r2SCAN+SOC run on CuIrS2 [R-3m] finished: ΔH_f = -0.40 eV atom⁻¹